DFT results

Task: estimate the RPBE//rev-vdW-DF2 result for the SiH₄* → SiH₃* + H* step on IrSi(011) with Si termination, axes b < a < c, and 8.9 Cl per nm² preadsorbed (surface cell area 1.57 nm²).
Answer: intrinsic activation energy of the surface step, from the adsorbed reactant 1.16 eV and transition-state energy relative to the separately adsorbed products 1.81 eV

Task: estimate the RPBE//rev-vdW-DF2 result for the reaction Al(CH3)2* → Al(CH3)* + CH3* on Al/Cu-terminated η2-CuAl(001) (axes b < c < a).
Answer: intrinsic activation energy of the surface step, from the adsorbed reactant 0.30 eV

Task: estimate the RPBE//rev-vdW-DF2 result for the reaction MoCp(CO)2(NO)* → Mo(CO)2(NO)* + (Cp)* on Mo(321) precovered with 6.6 CO per nm² (1.67 nm² cell) (remark: the layer rearranges into a higher form than its reference, and a lower one may exist; only an estimate, as no saddle converged).
Answer: intrinsic activation energy of the surface step, from the adsorbed reactant 3.57 eV and TS energy vs. gas-phase reactant 2.06 eV

Q: What does optB88-vdW//rev-vdW-DF2 give for C₂H₂(ads) → 2 CH(ads) on CoSi₂(110) with Co/Si termination (remark: the same calculation in rev-vdW-DF2 missed its lab check)?
A: The intrinsic activation energy of the surface step, from the adsorbed reactant is 1.72 eV and the TS energy vs. gas-phase reactant is -0.83 eV.

Q: What does r2SCAN+rVV10//rev-vdW-DF2 give for the reaction Co(CO)₄* → Co(CO)₃* + CO* on Co/Si-terminated CoSi(100) precovered with 2.6 N(CH₃)₂ per nm² (surface cell area 1.17 nm²) (remark: the same calculation in rev-vdW-DF2 missed its lab check on clean surfaces' barriers; the energy of spin polarization is rev-vdW-DF2's; an adsorbed state may be short-lived; it may split as it lands; the barrier may be too high, as the path starts above the reactants' lowest state; the saddle is mainly another motion than the bond's breaking; the slab's lower magnetic state isn't used)?
A: The intrinsic activation energy of the surface step, from the adsorbed reactant is 0.40 eV.

Task: estimate the RPBE//rev-vdW-DF2 result for the reaction Ni(CH2CHCH2)(Cp)* → Ni(CH2CHCH)(Cp)* + H* on Ni-terminated δ-Ni2Si(100) (axes b < a < c) (remark: an adsorbate's ring lies on the surface, and has nearly left its metal).
Answer: intrinsic activation energy of the surface step, from the adsorbed reactant 0.53 eV

Q: What does rev-vdW-DF2 give for the reaction SiCl4* → SiCl3* + Cl* on Si-terminated tetragonal MoSi2(112) precovered with 8.1 CO per nm² (1.24 nm² cell) (remark: this method missed its lab check on clean surfaces' barriers; the surface itself rearranges; the layer rearranges into a lower form than its reference; an adsorbed state may be short-lived; the layer has a lower arrangement that the search missed; counts from the reactant's rearranged layer; the top may be too high, as its layer is in a higher form than the reactant's; may include a further rebuilding of the surface)?
A: The intrinsic activation energy of the surface step, from the adsorbed reactant is 1.09 eV.

Task: estimate the rev-vdW-DF2 result for the reaction Cu(hfac)(cod)* → Cu(cod)* + hfac* on Al-terminated θ-CuAl2(001) precovered with 13.7 H per nm² (1.83 nm² cell, cod: 1,5-cyclooctadiene, hfac: hexafluoroacetylacetonate) (remark: this method missed its lab check on clean surfaces' barriers; the surface itself rearranges; the layer rearranges into a higher form than its reference, and a lower one may exist; an adsorbed state may be short-lived; it may split as it lands; the barrier may be too high, as the path starts above the reactants' lowest state; the saddle has no imaginary mode on a rigid slab; may include a further rebuilding of the surface).
Answer: intrinsic activation energy of the surface step, from the adsorbed reactant 0.55 eV

Q: What does optB88-vdW//rev-vdW-DF2 give for CH₂C(C)C(C)CH₂(ads) → 2 CH₂CC(ads) on RuAl(110) with Al/Ru termination (remark: the same calculation in rev-vdW-DF2 missed its lab check)?
A: The intrinsic activation energy of the surface step, from the adsorbed reactant is 0.95 eV.

Q: What does optB88-vdW//rev-vdW-DF2 give for the reaction C2H4* → CH2CH* + H* on Rh(100) (remark: the same calculation in rev-vdW-DF2 missed its lab check)?
A: The intrinsic activation energy of the surface step, from the adsorbed reactant is 0.52 eV and the TS energy vs. gas-phase reactant is -0.88 eV.

Q: What does r2SCAN+rVV10//rev-vdW-DF2 give for SiHBr₂* → SiBr₂* + H* on the Si-terminated Mo₅Si₃(110) surface (remark: the same calculation in rev-vdW-DF2 missed its lab check)?
A: The intrinsic activation energy of the surface step, from the adsorbed reactant is 0.74 eV.

Q: What does r2SCAN+rVV10//rev-vdW-DF2 give for the reaction Ir(EtCp)(cod)* → Ir(EtCp)* + cod* on Ir(111) precovered with 5.6 CO per nm² (1.61 nm² cell, cod: 1,5-cyclooctadiene) (remark: the same calculation in rev-vdW-DF2 missed its lab check on clean surfaces' barriers; the barrier may be too high, as the path starts above the reactants' lowest state; DFT didn't follow the whole path)?
A: The intrinsic activation energy of the surface step, from the adsorbed reactant is 2.11 eV and the TS energy vs. gas-phase reactant is 0.33 eV.

Task: estimate the r2SCAN+rVV10//rev-vdW-DF2 result for the splitting of SiH₃SiH₂* into SiH₃* and SiH₂* on the silicon-terminated (110) face of Mo₃Si already carrying 4.4 adsorbed chlorine atoms per square nanometer (surface cell area 1.35 nm²) (remark: the same calculation in rev-vdW-DF2 missed its lab check on clean surfaces' barriers; the layer rearranges into a higher form than its reference, and a lower one may exist; an adsorbate has partly split; an adsorbed state may be short-lived).
Answer: intrinsic activation energy of the surface step, from the adsorbed reactant 0.33 eV

Task: estimate the rev-vdW-DF2 result for the reaction AlH3(N(CH3)3)* → AlH3* + N(CH3)3* on Al/Ni-terminated NiAl(110) precovered with 2.4 dmap per nm² (1.64 nm² cell, dmap: 1-dimethylamino-2-propoxide) (remark: this method missed its lab check on clean surfaces' barriers; the layer has a lower arrangement that the search missed; the barrier may be far too high, as the path may not begin at the reactant's lowest pose).
Answer: intrinsic activation energy of the surface step, from the adsorbed reactant 0.88 eV

Q: What does rev-vdW-DF2 give for the reaction SiF3N(CH3)2* → N(CH3)2* + SiF3* on Si-terminated ZrSi2(021) (axes c < a < b) (remark: this method missed its lab check; DFT didn't follow the whole path)?
A: The intrinsic activation energy of the surface step, from the adsorbed reactant is 0.49 eV and the TS energy vs. gas-phase reactant is -0.01 eV.

Task: estimate the RPBE//rev-vdW-DF2 result for the dissociation of adsorbed Ti(CH₃)Cl₃ into adsorbed Ti(CH₃)Cl₂ and Cl on the Si-terminated (111) surface of C54-phase TiSi₂ with 8.8 preadsorbed Si atoms per nm² (surface cell area 1.36 nm²) (remark: the reactant is unbound in this method, so this means little).
Answer: intrinsic activation energy of the surface step, from the adsorbed reactant 0.39 eV

Q: What does RPBE//rev-vdW-DF2 give for the reaction CHCCHCHC* → CCHCHC* + CH* on Pt(111) (remark: the saddle has no imaginary mode on a rigid slab)?
A: The intrinsic activation energy of the surface step, from the adsorbed reactant is 1.38 eV.

Task: estimate the rev-vdW-DF2 result for the reaction CH2CCHCCH* → CH2CCHCC* + H* on Sc/Si-terminated ScSi(010) (axes c < a < b) (remark: this method missed its lab check).
Answer: intrinsic activation energy of the surface step, from the adsorbed reactant 1.52 eV and TS energy vs. gas-phase reactant -2.11 eV

Task: estimate the optB88-vdW//rev-vdW-DF2 result for the reaction Ru(C2H5)Cp(CO)2* → Ru(CH3CH)Cp(CO)2* + H* on NH-precovered Ru(0001) (7.5 nm⁻²) (surface cell area 1.59 nm²) (remark: the same calculation in rev-vdW-DF2 missed its lab check on clean surfaces' barriers; the layer has a lower arrangement that the search missed; only an estimate, as no saddle converged).
Answer: intrinsic activation energy of the surface step, from the adsorbed reactant 0.82 eV, TS energy vs. gas-phase reactant -1.08 eV and transition-state energy relative to that on the clean surface, both referenced to the gas phase 1.21 eV

Q: What does r2SCAN+rVV10//rev-vdW-DF2 give for Ni(C₂H₄)Cl* dissociation to NiCl* + C₂H₄* on Ni₂Al₃(101̄1)-Al (remark: the same calculation in rev-vdW-DF2 missed its lab check; a bond is so stretched that an adsorbate may be little more than its pieces; the barrier may be too low, as DFT didn't follow the whole path)?
A: The intrinsic activation energy of the surface step, from the adsorbed reactant is 0.81 eV.

Task: estimate the rev-vdW-DF2 result for TiF₄* → TiF₃* + F* over Al-terminated Al₃Ti(110) in the presence of 7.1 CH₃ per nm² (surface cell area 1.4 nm²) (remark: this method missed its lab check on clean surfaces' barriers; the surface itself rearranges; the layer rearranges into a lower form than its reference; an adsorbed state may be short-lived; the layer has a lower arrangement that the search missed; counts from the reactant's rearranged layer; the top may be too high, as its layer is in a higher form than the reactant's; the search may have missed a lower arrangement of the layer; the layer is metastable).
Answer: intrinsic activation energy of the surface step, from the adsorbed reactant 1.16 eV

Q: What does rev-vdW-DF2 give for the reaction Hf(N(CH3)2)(NH2)(Cp)* → Hf(NH2)(Cp)* + N(CH3)2* on Hf/N-terminated HfN(100) (remark: this method missed its lab check)?
A: The intrinsic activation energy of the surface step, from the adsorbed reactant is 1.11 eV.

Task: estimate the rev-vdW-DF2 result for the reaction NiCp(NO)* → Ni(cyclo[CCHCHCHCH])(NO)* + H* on Ni/Si-terminated NiSi(010) (axes b < a < c) (remark: this method missed its lab check).
Answer: intrinsic activation energy of the surface step, from the adsorbed reactant 1.38 eV and TS energy vs. gas-phase reactant -1.45 eV

Q: What does rev-vdW-DF2 give for WCl₆(ads) → WCl₅(ads) + Cl(ads) on tetragonal WSi₂(112) (Si termination, Si precoverage 14.5 nm⁻²) (surface cell area 1.24 nm²) (remark: this method missed its lab check on clean surfaces' barriers; the layer rearranges into a lower form than its reference; an adsorbed state may be short-lived; the search may have missed a lower arrangement of the layer)?
A: The intrinsic activation energy of the surface step, from the adsorbed reactant is 0.07 eV.